r²SCAN+rVV10 gives LuMgNO [P4/mmm, No. 123] an average electron effective mass of 0.23 mₑ. r²SCAN+rVV10 predicts that K2TaSBr5 [I4mm] (remark: doubtful) has an average electron effective mass of 1.06 mₑ. r²SCAN+D3(BJ)-ATM predicts that LaScSe$_2$O$_2$ [Aea2, No. 41] has an average electron effective mass of 0.45 mₑ. HISS predicts that ordered Sc$_2$Se$_{1.5}$S$_{0.5}$Te [C2, No. 5] has an average electron effective mass of 0.56 mₑ. mBJ predicts that GaB$_2$N$_2$P [I$\bar{4}$m2, No. 119] has an average electron effective mass of 0.49 mₑ. DFT (r2SCAN) gives GaSbSe$_4$ [P$\bar{4}$2c, No. 112] an average electron effective mass of 1.30 mₑ. DFT (LDA) predicts that ordered Hf$_{0.75}$Ti$_{0.25}$NBr [Pm, No. 6] has an average electron effective mass of 1.22 mₑ. DFT (r2SCAN) gives nickel niobate (NiNb$_2$O$_6$) [C2/m, No. 12] (remark: doubtful) an average electron effective mass of 4.66 mₑ. DFT (LDA) gives the calcium indium telluride CaIn$_2$Te$_4$ [Cccm, No. 66] (remark: doubtful) an average electron effective mass of 0.27 mₑ. DFT (PBEsol) predicts that CsRb$_2$SbF$_6$ [R3, No. 146] has an average electron effective mass of 2.02 mₑ. rev-vdW-DF2 gives ordered ZnGe$_{0.5}$Si$_{0.5}$Sb$_{0.5}$P$_{1.5}$ [P1, No. 1] an average electron effective mass of 0.18 mₑ. DFT (PBEsol) gives ordered Mg$_{0.4}$Zn$_{0.6}$Se$_{0.6}$S$_{0.4}$ [Cm, No. 8] an average electron effective mass of 0.16 mₑ.